First-principles data

Compound & Space group & Case & Theory & Density of states within about 0.4 eV of the Fermi level [states/eV per atom] \\
\hline
In$_4$HgTe$_3$ & No. 13 & neutral indium vacancy defect (next to 1 Hg and 5 Te), 32-atom supercell & r²SCAN & 0.353 \\
Ta4NbVN6 & P-6 & neutral V-on-Ta antisite (site 1 of 3), 36-atom cell & optB86b-vdW & 0.207 \\
Y$_3$Fe$_4$Si$_4$ & No. 217 & neutral yttrium vacancy defect, 33-atom supercell & r2SCAN+rVV10 & 0.848 \\
Zr$_2$GaSb$_3$ & No. 115 & substitutional zinc impurity at the gallium site, substitution level 1/4 & r2SCAN+SOC & 0.399 \\